Compound, Symmetry, Case, Method, Remark, E_form [eV per atom], expt.
AlHfCr2N4, No. 10, -, PET-OMat-S (machine-learned potential), -, -1.0, -
SnK2Cl6, No. 14, -, GGA-PBE, doubtful: it includes the strain energy of another functional's geometry, -1.5, "SnK2Cl6 (Fm-3m): formation enthalpy -1518 kJ/mol (single crystal, 298 K)"
Cs2O6BrCl, No. 8, -, GGA-PBE, -, -0.8, -
6R-TaS2, R3m, started as R3m (form 2), PBE+D3(BJ), -, -1.2, TaS2 (hexagonal): formation enthalpy -354 kJ/mol (298 K)
LuKS2, No. 166, -, vdW-DF, -, -2.2, -
ZnHgCd3Se5, No. 8, "ordered, space group Cm, 67% unlike pairs", LDA, doubtful: it includes the strain energy of another functional's geometry, -0.5, -
Sr2SnTiO6, P4/mmm, -, TPSS, -, -2.8, -
CdCo3N, No. 221, -, r²SCAN, -, 0.0, -
PtV3Si4, No. 6, -, GGA-PBEsol, -, -0.4, -
GaIn4As5, No. 44, -, PBE+D3, doubtful: it includes the strain energy of another functional's geometry, -0.3, -
Ge2SbGaTe5, No. 156, "ordered, space group P3m1, 10% unlike pairs", rev-vdW-DF2, -, -0.1, -
PbPS3, -, sheet, LDA, doubtful: it includes the strain energy of another functional's geometry, -0.4, -
VCuRbN2, No. 115, -, SevenNet-0 (machine-learned potential), -, -0.2, -
ReWO6, No. 123, -, GGA-PBE, doubtful, -1.9, -
Zn4C3, No. 166, -, PET-OMAD-S (machine-learned potential), -, 1.2, -
Fe4RbKAs4, No. 65, -, SevenNet-l3i5 (machine-learned potential), -, -0.3, -